Calculated properties

Q: What does r2SCAN+rVV10 give for an O atom (bonded to C and Nb; accepting 2 H bonds from O; one of 5 alike) of intact adsorbed Nb(OEt)5 on hydroxylated α-Al₂O₃ (0001) facet with bridge-bonded OH at a surface concentration of 15.3/nm² (adsorbed at a surface density of 0.73 × 10¹⁴ per cm²)?
A: The bond length O-C is 1.42 Å, the bond length O-Nb is 1.98 Å, the shortest hydrogen-bond length from H to its acceptor (accepted from O) is 1.74 Å and the height above the adsorbate-free surface's top heavy atom is 2.3 Å.

Q: What does HISS give for the (v_O + Be_Ga) complex in β-Ga₂O₃ (4 O around the Ga site (mean 1.84 Å) and 3 Ga around the O site (mean 1.91 Å), M = 1 μ_B for charge 0, 0 μ_B for charge -1, charge -1 in its metastable form) (remark: one charge is never the lowest (negative U); the host also self-traps holes; such values missed their lab check)?
A: The vertical emission energy if radiative (hole capture at charge -1) is 2.29 eV.

Q: What does DD-PBE0 on HSE06 geometries give for a pair made of a missing silicon atom and a vanadium atom occupying a silicon lattice site in 4H-SiC (4H polytype, charge -1, spin 1, on the hexagonal site of Si and the quasi-cubic site of Si, about Cs symmetry, nucleus: Si with 4 C at 1.84 to 1.90 Å, 1.84 Å from the atom with the most spin, mean of 2 alike) (remark: the isotropic part lacks core polarization)?
A: The isotropic ²⁹Si hyperfine coupling a is 11.4 MHz and the axial ²⁹Si hyperfine coupling b (A∥ = a + 2b) is -0.44 MHz.

Q: What does rev-vdW-DF2 give for the band of the bend of CH bonded to two C and Rh (mixed with the in-plane vibration of H bonded to three Rh; the 6th highest in wavenumber of 6 such; 5 modes per cell) at the reacting site before the step C5H5* + H* → CpH (earlier: CpH dissociates at a bond to H) on bare (111)-oriented Rh (lateral cell size 1.0 nm²) (remark: not checked against measurements)?
A: The infrared intensity (per cell, field normal to the surface) is 19 km/mol.

Task: estimate the r2SCAN+rVV10 result for the Pb_Sb defect in BiSbTe₃ (P2/m, no. 10) (alloy with ordered site occupancies).
Answer: Bader charge of the Pb atom (defect charge -1) 0.67 e

Task: estimate the PBEsol ΔSCF on r2SCAN+rVV10 geometries result for a surface N atom (bonded to 3 Ga, and to Ru of the adsorbate; 0.1 Å below the adsorbate-free surface's top heavy atom) beside reacted RuO4 (split into O3Ru (on Ga and N) and O (on Ga)) on clean (101̄0) surface of GaN (adsorbed at a surface density of 1.01 × 10¹⁴ per cm²) (remark: its lab check passed, but had no case like this; other products may be lower).
Answer: core-level N 1s binding energy (from the vacuum level of the adsorbate-free surface, calibrated to one measured line) 401.90 eV and core-level N 1s binding-energy shift (relative to the substrate's own line) -0.18 eV

Task: estimate the optB86b-vdW on r2SCAN geometries result for the Pt_C defect in V₂AlC (P6₃/mmc, no. 194) (remark: not checked against measurements).
Answer: solution energy (against bulk Pt and diamond) 5.38 eV

Q: What does RPBE at r2SCAN's lattice give for the (Si_Hf + C_O) complex in ferroelectric orthorhombic HfO₂ (charge +4, at a 4-fold site of O, C1 symmetry, local vibrational mode: the highest of 5, mainly a stretch of O-C) (remark: its lab check passed, but had no case like this)?
A: The harmonic wavenumber is 1413 cm-1.

Q: What does RPBE give for the Sb_2 cluster on the bare CoSi₂(111) surface, Si-Co-Si trilayer termination (most stable configuration found, no reaction with the surface) (remark: the same calculation in r2SCAN+rVV10 missed its lab check)?
A: The binding energy per atom against isolated adatoms (positive if bound) is -0.28 eV, the energy to detach one atom as an isolated adatom is -0.56 eV and the binding energy per atom against free atoms (positive if bound) is 3.00 eV.

Task: estimate the B3LYP-D4/C-PCM with no outer waters result for [TiO(C₂H₄NO₂)₂(OH)₂]2- in aqueous media (distorted octahedral, singlet, ligand bound by 2 amine N and 1 carboxyl O; ligand, in any protonation state: glycinate).
Answer: highest harmonic wavenumber 3823 cm-1

Task: estimate the ωB97X-D3(BJ) result for gaseous TiCl4(AsH3)⁻ (doublet, in loosely held pieces, anion of: (arsine)tetrachlorotitanium).
Answer: shortest Ti-Cl distance 2.283 Å and Ti-As distance 4.248 Å

Q: What does PBE0-D3(BJ) on r2SCAN+rVV10 geometries give for the reaction Si-Si + NH3 → Si-NH2 + H-Si of one molecule with one Si-Si bond in amorphous hydrogenated silicon-rich nitride (SiN:H) with 13 atomic percent hydrogen (simulation cell Si₅₂N₅₆H₁₆) (one bond of length 2.37 Å picked for a low product, attacked Si linked to 3 N and 1 Si, leaving Si linked to 3 N and 1 Si making 98°, 98° and 117° with the bond) (remark: barely checked against measurements; the glass is a bond-switching model; other bonds change too; probably about 0.2 eV too low, to judge by coupled cluster on molecules)?
A: The transition-state energy (relative to the free gas and the empty glass) is 2.97 eV.

Task: estimate the RPBE//rev-vdW-DF2 result for HCOOH* → CHOH* + O* on Ir(211) precovered with 9.1 CO/nm² (simulation cell of 1.09 nm² in the surface plane) (remark: the barrier may be too high, as the path starts above the reactants' lowest state; the reactant is unbound in this method, so this means little).
Answer: activation barrier from the adsorbed reactant 1.80 eV

Q: What does CCSD(T)//ωB97X-D3(BJ) give for gaseous YCl2(OiPr) (name: dichloro(isopropoxo)yttrium) (remark: not checked against measurements)?
A: The vertical ionization energy is 10.43 eV, the adiabatic ionization energy is 9.60 eV, the vertical electron affinity is 0.94 eV, the adiabatic electron affinity is 1.14 eV and the anion vertical detachment energy is 1.35 eV.

Task: estimate the HSE06 ΔSCF result for a Hf atom (bonded to 6 O at 1.94 to 2.59 Å and 1 Si at 2.96 Å; 2.0 Å from the defect's centre; 1.3 Å into the orthorhombic Hf0.5Zr0.5O2 from the interface) at an O vacancy (charge 0; 0.4 Å into the orthorhombic Hf0.5Zr0.5O2 from the interface) in a stack of orthorhombic-phase (100) Hf₀.₅Zr₀.₅O₂ on top of a-SiO₂ (remark: atoms' shifts narrowly missed their lab check; one small model of the interface; the alloy is an ordered stand-in; the frozen core made Hf's shifts 21% too large in test molecules).
Answer: core-level Hf 4f binding-energy shift (relative to the mean line inside the orthorhombic Hf0.5Zr0.5O2 without the defect) -0.33 eV

Q: What does transition-state theory on PBE0-D3(BJ) on r2SCAN+rVV10 geometries give for one HCl molecule in GeSe₂ glass (remark: not checked against measurements; a learned potential made the glass; uncertain by an order of magnitude or more; a real film may be far more permeable; in some cells the gas only turns or shifts at the saddle, or the barrier is only a lower bound for its path, or a lower path may be missing, or the top is approximate, as no saddle converged, or one of the path's saddles is unconfirmed, so the barrier may be too low)?
A: The log10 of the permeability in mol/(m s Pa) (dilute gas, 200 °C, median over 5 cells) is -20.2 and the log10 of the permeability in mol/(m s Pa) (dilute gas, 400 °C, median over 5 cells) is -18.7.

Q: What does r2SCAN+rVV10 give for a MoSe₂ multilayer of 5 layers in the AbA BcB CaC BcB AbA stacking order (stacking listed bottom to top, anions in uppercase)?
A: The lattice constant (fixed at the lone layer's) is 3.302 Å, the electrostatic potential step (vacuum above minus below) is 0.0 mV and the out-of-plane 2D polarization (positive upward) is 0.000 pC/m.

Task: estimate the RPBE result for Si₂H₆(ads) on clean Cu(100) (intact molecule, surface coverage 0.99 nm^-2) (remark: the same calculation in r2SCAN+rVV10 missed its lab check; at best metastable, as a reacted form is lower in r2SCAN+rVV10).
Answer: adsorption energy (negative if bound) 0.20 eV

Q: What does r2SCAN-D4//ωB97X-D3(BJ) give for the gas-phase dissociative ionization e⁻ + YCl2(OSiMe3) → YCl2 + OSiMe3⁺ (rearranged) + 2 e⁻ (remark: not checked against measurements)?
A: The thermochemical threshold energy at 0 K is 11.78 eV.

Q: What does r²SCAN give for an O atom (bonded to 3 In and 1 Ga; 2.98 Å from the defect) at an O vacancy holding two H (charge 0; as two H on metals; the missing O was bonded to 3 In; nearest metals In at 1.9 Å, In at 2.1 Å, In at 2.3 Å, In at 3.1 Å and Ga at 3.4 Å) in a-InGaZnO (In:Ga:Zn = 2:1:1) (remark: such values missed their lab check; a learned potential made the glass)?
A: The quadrupole coupling C_Q of ¹⁷O is 1.18 MHz and the field-gradient asymmetry η is 0.78.

Task: estimate the r2SCAN+rVV10 result for the reaction Zn-O + H2O → Zn-OH + H-O of one molecule with one Zn-O bond in amorphous ZnSnO3 (at one 1.99 Å bond picked as typical, with the attacked Zn bonded to 4 O, and the leaving O to 4 Zn at angles of 90°, 109° and 113° to the bond, before the molecule comes) (remark: a learned potential made the glass).
Answer: Bader charge of the attacked Zn 1.31 e and Bader charge of the leaving O -1.25 e

Task: estimate the LAK on r2SCAN geometries result for an O atom (bonded to 2 Ga and 1 Zn; 3.74 Å from the defect) at an O vacancy (charge +2; the missing O was bonded to 3 Ga; nearest metals Ga at 1.8 Å, Ga at 2.4 Å, Ga at 2.6 Å, Ga at 2.9 Å and Ga at 3.3 Å) in amorphous Ga-Zn oxide (Ga:Zn = 5:1) (remark: such values missed their lab check; a learned potential made the glass; includes a lasting rearrangement of the glass).
Answer: quadrupole coupling C_Q of ¹⁷O 5.08 MHz

Task: estimate the HSE result for H_i in a-In-Ga-Zn-O (In:Ga:Zn = 5:1:3) (remark: a learned potential made the glass; the activation energy is too high, to judge by measurements).
Answer: standard deviation over samples of the long-range migration barrier from the deepest site (charge +1) 0.18 eV

Q: What does ωB97M-V/C-PCM//B3LYP-D4 give for the aqueous cleavage of the Si-H bond of Si-H at a corner of a ten-atom cage cut from silicon and capped with H, as on a (111) face (a cluster model of silicon) by HF2⁻ with NH4⁺ (3 further explicit waters, etchant at 1 mol/L, its parts already together, direct path with no adduct) (remark: this method missed its lab check)?
A: The Gibbs energy barrier at 25 °C (largest rise from the reactants or any minimum reached first) is 133.4 kJ/mol and the log10 of the Eyring rate per bond in s⁻¹ (25 °C, 1 mol/L of preassociated etchant) is -10.6.

Q: What does r2SCAN+rVV10 give for the band of the N-H stretch of weakly hydrogen-bonded NH bonded to two Si (one mode per cell) at the reacting site after the step N-H* + MoCl5 → N-MoCl4* + HCl on β-Si₃N₄(0001) surface terminated with 6.0 NH₂ and 6.0 NH per nm² (lateral cell size 1.5 nm²) (remark: such values missed their lab check in r2SCAN+rVV10; other bonds also changed, which the equation doesn't show; the product may have lower forms; rough for a hydrogen-bonded group)?
A: The anharmonic wavenumber (Morse estimate) is 3312 cm-1.

Q: What does ωB97M-V//ωB97X-D3(BJ) give for the product complex of the gas-phase silylation Nb(N(CH₃)₂)5 + Si₂H₆ → Nb(N(CH₃)₂)4(SiH₃) + SiH₃N(CH₃)₂ (singlet spin state) (remark: not checked against measurements)?
A: The enthalpy at 298 K relative to the separated reactants is -17.7 kJ/mol.

Task: estimate the PBEsol ΔSCF on HSE06 geometries result for a Si atom (bonded to 3 O at 1.63 to 1.65 Å and 1 Si at 2.37 Å; 1.4 Å from the defect's centre; 5.6 Å into the amorphous SiO2 from the interface) at an O vacancy (charge 0; 5.7 Å into the amorphous SiO2 from the interface) in a stack of amorphous SiO2 on amorphous InGaZnO4 (model 2) (remark: atoms' shifts narrowly missed their lab check; one small model of the interface; the frozen core made Si's shifts 12% too large in test molecules).
Answer: core-level Si 2p binding-energy shift (relative to the mean line inside the amorphous SiO2 without the defect) -0.35 eV, initial-state part of the Si 2p shift (relative to the mean line inside the amorphous SiO2 without the defect) 0.05 eV and final-state (screening) part of the Si 2p shift (relative to the mean line inside the amorphous SiO2 without the defect) -0.40 eV

Q: What does PBE0-D3(BJ)/SMD//B3LYP-D4 with no outer waters give for the aqueous conversion of [Ce(C2H4O7P2)(H2O)4]⁻ (roughly pentagonal bipyramidal, doublet, ligand bound by 3 phosphoryl O, protonated at alcohol O) to [Ce(C2H5O7P2)(OH)(H2O)5]⁻ (square antiprismatic, doublet, ligand bound by 2 phosphoryl O, protonated at alcohol O and phosphoryl O) (balanced by liquid water; ligand, in any protonation state: 1-hydroxyethane-1,1-diphosphonate) (remark: not checked against measurements)?
A: The standard Gibbs energy change at 25 °C is 21.7 kJ/mol.

Q: What does optB88-vdW//rev-vdW-DF2 give for (CH₃)₃CNH₂* → CH₃C(CH₂)(CH₃)NH₂* + H* on Ru(0001) precovered with 4.9 C₂H₅/nm² (simulation cell of 1.02 nm² in the surface plane) (remark: the same calculation in rev-vdW-DF2 missed its lab check on clean surfaces' barriers; the layer has a lower arrangement that the search missed; the layer rearranges into a higher form than its reference, and a lower one may exist; the search may have missed a lower arrangement of the layer; any barrier to entering the layer is left out)?
A: The energy of the transition state relative to the gas-phase reactant is 0.12 eV.

Task: estimate the r2SCAN+rVV10 result for InMe3 adsorbed on Ge(111), with one H on each top Ge atom (intact molecule, surface coverage 0.80 nm^-2) (remark: not checked against measurements; at best metastable, as a reacted form is lower in r2SCAN+rVV10).
Answer: adsorption energy (negative if bound) -0.43 eV

Task: estimate the r2SCAN molecular dynamics result for a recoiling Se atom in WSe₂ (2H phase, one run with a 46.9 eV PKA bonded to 3 W atoms, 150-atom cell at 0 K, r2SCAN+rVV10 lattice constants, PKA launched ~3° off [0001̄] and 128° from the vector to a bonded neighbour, aimed 0.2 Å wide of the W atom 4.9 Å in front).
Answer: distance of the struck atom from its site (at 6.35 fs) 0.67 Å, distance of the struck atom from its site (at 8.5 fs) 0.90 Å, distance of the struck atom from its site (at 12.89 fs) 1.35 Å, distance of the struck atom from its site (at 18.56 fs) 1.91 Å, distance of the struck atom from its site (at 27.06 fs) 2.69 Å and distance of the struck atom from its site (at 40.88 fs) 3.48 Å

Task: estimate the rev-vdW-DF2 on r2SCAN+rVV10 geometries result for the reaction Al-O + NH3 → Al-NH2 + H-O of one molecule with one Al-O bond in amorphous Al2SiO5 (at one 1.7 Å bond picked for a low transition state, with the attacked Al bonded to 4 O, and the leaving O to 2 Al at an angle of 126° to the bond) (remark: barely checked against measurements; a learned potential made the glass; other bonds change too; probably about 0.2 eV too low, to judge by coupled cluster on molecules; the search is unsure in glasses with a metal; the attacked bond doesn't fully break).
Answer: transition-state energy (relative to the free gas and the empty glass) 0.02 eV